a-HfO₂ with a surface OH coverage of 6.7 per nm², reaction Hf(NMe2)4 → HfC8H24N4(H)* (in which the surface's O-H bond parts, with what it took from the surface in brackets; Hf(NMe2)4 = tetrakis(dimethylamido)hafnium) at a full inhibitor layer of octylphosphonic acid (bound by OctPO3H2 + OH* → PC8H17O3* + H* + H2O; 5.0 per nm²), in-plane cell area 1.19 nm², pressure of the gas 10 Pa by transition-state theory on optB88-vdW//r2SCAN+rVV10 (remark: not checked against measurements; from a constrained structure, not a true saddle; one patch of a glass that a learned potential made; the final products' energy is unknown; the reference layer relaxed to a lower form; with estimated vibrations) → log10 of the net rate per site in s⁻¹ at 150 °C, for this reaction in the absence of competing ones -122.5, log10 of the net rate per site in s⁻¹ at 250 °C, for this reaction in the absence of competing ones -100.2, log10 of the net rate per site in s⁻¹ at 350 °C, for this reaction in the absence of competing ones -84.9
bare ruthenium(10-10), MoOCl4 adsorbed, in-plane cell area 0.92 nm², pressure of the gas 10 Pa by transition-state theory on rev-vdW-DF2//r2SCAN+rVV10 (remark: this method missed its lab check on desorption; a bond of the adsorbed molecule is much longer than in the gas; its electronic state is in doubt; r2SCAN+rVV10's magnetism here may be an artefact) → log10(θ) at adsorption-desorption equilibrium for the intact molecule, 250 °C, reactions ignored 0.0
bare (100) face of TiN, reaction [C6H5N]H* + TiBr4 → [C6H5N]TiBr3* + HBr at a full inhibitor layer of aniline (bound by aniline → C6H6N* + ½ H2; 4.5 per nm²), less one molecule per cell,, in-plane cell area 1.78 nm², pressure of the gas 10 Pa by transition-state theory on rev-vdW-DF2//r2SCAN+rVV10 (remark: not checked against measurements; from a constrained structure, not a true saddle; the top may be a constrained point on the way into the layer; with estimated vibrations) → log10 of the net rate per site in s⁻¹ at 250 °C, for this reaction in the absence of competing ones -3.6, log10 of the net rate per site in s⁻¹ at 400 °C, for this reaction in the absence of competing ones -3.0, log10 of the net rate per site in s⁻¹ at 550 °C, for this reaction in the absence of competing ones -2.6
bare tungsten(110), inhibitor layer of (tert-butyl)(dimethylamino)dimethylsilane (bound by SiMe2(tBu)(NMe2) → SiC8H20N* + ½ H2), 1.48 nm² surface unit cell, packing density 0.7 molecules/nm² by r2SCAN+rVV10 (remark: its electronic state is in doubt) → Φ 3.79 eV
methylated a-SiO₂ slab modeling SiOCH, bearing 2.8 Si-CH₃ groups and 1.4 OH groups per nm², reaction Ru(tmm)(CO)3 → Ru(tmm)(CO)2* + CO (Ru(tmm)(CO)3 = tricarbonyl(trimethylenemethane)ruthenium) at a full inhibitor layer of bis(dimethylamino)dimethylsilane (bound by SiMe2(NMe2)2 + H* → SiC4H12N* + C2H7N; 0.7 per nm²), in-plane cell area 1.45 nm², pressure of the gas 10 Pa by transition-state theory on optB88-vdW//r2SCAN+rVV10 (remark: not checked against measurements; a spectator ligand has slipped on or left its metal; from a constrained structure, not a true saddle; one patch of a glass that a learned potential made; the constraint may raise the top; the slab may have a lower form; the true top may be higher; with estimated vibrations) → log10 of the net rate per site in s⁻¹ at 150 °C, for this reaction in the absence of competing ones -19.8, log10 of the net rate per site in s⁻¹ at 250 °C, for this reaction in the absence of competing ones -16.1, log10 of the net rate per site in s⁻¹ at 350 °C, for this reaction in the absence of competing ones -13.6
bare Cu(111), reaction Ru(dmpd)2 → C14H21Ru* + H* (by C-H scission; Ru(dmpd)2 = bis(2,4-dimethylpentadienyl)ruthenium) at a full inhibitor layer of aniline (bound by aniline → C6H6N* + ½ H2; 5.4 per nm²), less one molecule per cell,, 1.48 nm² cell, gas at 10 Pa by transition-state theory on r2SCAN+rVV10 (remark: not checked against measurements; with estimated vibrations) → E_a(from adsorbed state, 250 °C) in the Arrhenius rate law 3.18 eV, log10 of the forward prefactor in s⁻¹ at 250 °C, with the adsorbed state as the initial state 14.4, log10(k/s⁻¹) from the adsorbed state at 250 °C -16.3, log10 of the fraction of impinging molecules that react at 250 °C -30.7